r2SCAN+rVV10 predicts that the etch step (*Si)2GeCl2 + HCl(g) → (*Si)GeCl3 + *SiH (HCl breaking the Ge-Si back bond; once the site has reacted with 1 HCl) on Cl-terminated Si0.5Ge0.5(100)-(2×1) with one Cl per dimer atom (Ge site, starting coordination 2 Cl (2.17, 2.19 Å) + 2 Si (2.41, 2.43 Å), rupture of the 2.43 Å bond, lateral cell area 1.22 nm²) (remark: not checked against measurements; includes the strain of a crowded layer; one random arrangement of the alloy) has an adsorption energy before reaction (negative if bound) of -0.21 eV and a reaction energy (from the separated reactants to the product) of -0.43 eV.
r2SCAN+rVV10 predicts that the etch step *Mg + *OH + HF(g) → *Mg-F + H2O(g) (HF turning OH into H2O) on hydroxylated MgO(111), with 13.1 bridging OH per nm² (0.91 nm² cell) (remark: not checked against measurements) has an adsorption energy before reaction (negative if bound) of -0.90 eV, a reaction energy (from the separated reactants to the separated products) of -0.94 eV, a reaction energy (from the separated reactants to the adsorbed products, before desorption) of -1.57 eV and a desorption energy of the gaseous product of 0.63 eV.
rev-vdW-DF2//r2SCAN+rVV10 predicts that the etch step (*Ge)(*GeH)2Ge• + COF2(g) → (*Ge)(*GeH)2GeF + COF(g) (the dangling bond taking F from COF2) on Ge(110), with one H on each top Ge atom (1.36 nm² cell) (remark: not checked against measurements) has an adsorption energy before reaction (negative if bound) of -0.17 eV, a reaction energy (from the separated reactants to the separated products) of 0.48 eV, a reaction energy (from the separated reactants to the adsorbed products, before desorption) of 0.27 eV and a desorption energy of the gaseous product of 0.20 eV.
r2SCAN+rVV10 predicts that the reaction O-H* + TiCp(NMe2)3 → O-Ti(C5H5)(NMe2)2* + HNMe2 (first ligand exchange) on low-cristobalite SiO2(101) carrying 4.9 single (Q³) SiOH groups per 100 Å² (simulation box cross-sectional area: 1.63 nm2) (remark: not checked against measurements) has an adsorption energy before reaction (negative if bound) of -1.10 eV, a reaction energy (from the separated reactants to the separated products) of -1.51 eV, a reaction energy (from the separated reactants to the separated products, at the best site found) of -1.64 eV and a reaction energy (from the separated reactants to the adsorbed products, before desorption) of -1.34 eV.
ωB97M-V//r2SCAN+rVV10 gives the ligand transfer O* + TiF4 → O-TiF3* + F*, which hands F to a top Zr atom (originally bonded to 6 O) on ZrO2(-111) (monoclinic phase, bare surface) (periodic surface cell, 1.33 nm² in area) (remark: not checked against measurements) an adsorption energy before reaction (negative if bound) of -3.01 eV and a reaction energy (from the separated reactants to the product) of -2.82 eV.
RPBE//r2SCAN+rVV10 predicts that the reaction B(C2H5)3(g) + NH2* → NH(B(C2H5)2)* + C2H6(g) (exchange with a surface group; the two bonds swap partners) at a surface Ga atom on otherwise uncovered (10-10) surface of GaN (next to an H-covered N atom, in-plane cell area 1.32 nm²) (remark: not checked against measurements) has an adsorption energy before reaction (negative if bound) of -0.28 eV, a reaction energy (from the separated reactants to the separated products) of -0.96 eV, a reaction energy (from the separated reactants to the adsorbed products, before desorption) of -0.75 eV and a desorption energy of the gaseous product of -0.21 eV.
HSE06-D3(BJ)//r2SCAN+rVV10 gives the ligand transfer O* + Hacnac → O-H* + acnac* (acnac = 4-iminopent-2-en-2-olate), which hands acnac to a top Al atom (originally bonded to 3 O) on bare amorphous Al2O3 surface (periodic surface cell, 1.11 nm² in area) (remark: not checked against measurements; one patch of a glass that a learned potential made) an adsorption energy before reaction (negative if bound) of -2.16 eV, a reaction energy (from the separated reactants to the product) of -2.50 eV and a reaction energy (from the separated reactants to the product, in the surface's lowest form found) of -2.83 eV.
r2SCAN+rVV10 gives the reaction SiH2Cl2(g) + H* → SiHCl2* + H2(g) (exchange with a surface group; the two bonds swap partners) at a surface Sn atom next to Ge on hydrogen-terminated Ge(001)-2×1 surface (slab model with a 2.56 nm² lateral cell) (remark: not checked against measurements) an adsorption energy before reaction (negative if bound) of -0.27 eV, a reaction energy (from the separated reactants to the separated products) of -0.43 eV, a reaction energy (from the separated reactants to the adsorbed products, before desorption) of -0.49 eV and a desorption energy of the gaseous product of 0.06 eV.